Calculated properties

When SrMoS3 (space group Pm-3m) (at 4.5 GPa) is calculated with r2SCAN meta-GGA, the lattice constant a is 4.685 Å, the volumetric mass density is 4.518 g/cm³, the average nearest-neighbor distance ⟨dNN⟩ is 2.537 Å, the shortest Mo–neighbor distance in the first coordination shell is 2.342 Å, the longest Mo bond length in the first coordination shell is 2.342 Å and the volume change is -4.209 %.
When TaW4Cr4 (space group I4/mmm) is calculated with r2SCAN meta-GGA, the lattice constant a is 9.151 Å, the unit-cell parameter c is 3.054 Å, the volumetric mass density is 14.60 g/cm³, the average nearest-neighbor distance ⟨dNN⟩ is 2.599 Å, the shortest Cr–neighbor distance in the first coordination shell is 2.567 Å and the longest Cr bond length in the first coordination shell is 3.116 Å.
We ran HSE06 hybrid DFT on Al2PSb (space group I-42d, No. 122) and found that its lattice constant a is 10.00 Å, its unit-cell parameter c is 8.249 Å, its volumetric mass density is 3.328 g/cm³, its average nearest-neighbor distance ⟨dNN⟩ is 2.453 Å, its shortest Al–neighbor distance in the first coordination shell is 2.399 Å and its longest Al bond length in the first coordination shell is 2.624 Å.
When CdSe2Te2Zn3 (space group R3m, No. 160) is calculated with HSE06 hybrid DFT, the lattice constant a is 4.268 Å, the unit-cell parameter c is 41.82 Å, the volumetric mass density is 5.449 g/cm³ and the average nearest-neighbor distance ⟨dNN⟩ is 2.552 Å.
We ran r2SCAN meta-GGA on Co2Nb2TiW (space group I4mm, No. 107) ((001) plane strained biaxially by +3%) and found that its lattice constant a is 4.572 Å, its unit-cell parameter c is 17.54 Å, its volumetric mass density is 9.701 g/cm³, its average nearest-neighbor distance ⟨dNN⟩ is 2.690 Å, its shortest Ti–neighbor distance in the first coordination shell is 2.648 Å and its longest Ti bond length in the first coordination shell is 3.233 Å.
When Pb3Bi4 (space group P-43m) (at 2 GPa) is calculated with r2SCAN meta-GGA, the lattice constant a is 6.398 Å, the volumetric mass density is 9.242 g/cm³, the average nearest-neighbor distance ⟨dNN⟩ is 2.988 Å and the average Pb-site bond length (4 nearest neighbors) is 2.988 Å.
When AuIn2Ni3 (space group P6/mmm, No. 191) ((0001) plane strained biaxially by -0.8%) is calculated with r2SCAN meta-GGA, the lattice constant a is 5.100 Å, the unit-cell parameter c is 4.388 Å, the volumetric mass density is 10.12 g/cm³, the average nearest-neighbor distance ⟨dNN⟩ is 2.581 Å, the shortest Au–neighbor distance in the first coordination shell is 2.550 Å and the longest Au bond length in the first coordination shell is 2.550 Å.
We ran r2SCAN meta-GGA on BaCl6Ni (space group R-3m, No. 166) (4 GPa) and found that its lattice constant a is 8.891 Å, its unit-cell parameter c is 7.685 Å, its volumetric mass density is 3.870 g/cm³, its average nearest-neighbor distance ⟨dNN⟩ is 2.324 Å, its shortest Ba–neighbor distance in the first coordination shell is 3.130 Å and its longest Ba bond length in the first coordination shell is 3.842 Å.
When Mo3Nb4Ni2 (space group P-3m1, No. 164) ([1-100] axis strained uniaxially by -0.75%) is calculated with r2SCAN meta-GGA, the lattice constant a is 4.411 Å, the unit-cell parameter c is 8.313 Å, the volumetric mass density is 9.160 g/cm³, the average nearest-neighbor distance ⟨dNN⟩ is 2.643 Å, the shortest Nb–neighbor distance in the first coordination shell is 2.638 Å and the longest Nb bond length in the first coordination shell is 3.198 Å.
When AlFeSe4Sr (space group P4/nbm, No. 125) is calculated with DFT (PBEsol), the lattice constant a is 7.687 Å, the unit-cell parameter c is 6.056 Å, the volumetric mass density is 4.514 g/cm³, the average nearest-neighbor distance ⟨dNN⟩ is 2.514 Å, the shortest Al–neighbor distance in the first coordination shell is 2.405 Å and the longest Al bond length in the first coordination shell is 2.405 Å.
When NiPt (space group Pmma) is calculated with r2SCAN meta-GGA, the lattice constant a is 4.312 Å, the lattice constant b is 2.736 Å, the unit-cell parameter c is 4.467 Å, the volumetric mass density is 15.99 g/cm³, the average nearest-neighbor distance ⟨dNN⟩ is 2.595 Å and the shortest Pt–neighbor distance in the first coordination shell is 2.595 Å.
We ran DFT (PBEsol) on Fe2Ni3Pt (space group P4/mmm, No. 123) ((001) plane strained biaxially by -2.4%) and found that its lattice constant a is 2.503 Å, its unit-cell parameter c is 10.86 Å, its volumetric mass density is 11.78 g/cm³, its average nearest-neighbor distance ⟨dNN⟩ is 2.483 Å, its shortest Pt–neighbor distance in the first coordination shell is 2.503 Å and its longest Pt bond length in the first coordination shell is 2.639 Å.